First-principles data

Formula, Space group, Functional, G-modulus [GPa], Young modulus [GPa], experiment
η-AuSn4, #68, r²SCAN+rVV10, 17, 46, "AuSn4 (Aea2): Young's modulus 71.1 GPa (bulk specimen, resonance)"